| crystal | space group | system | theory | specific surface energy [J/m2] |
|---|---|---|---|---|
| BaGa2Se4 | Cccm | (010) surface, ending in half a plane of Ba over Se | r²SCAN+rVV10 | 0.53 |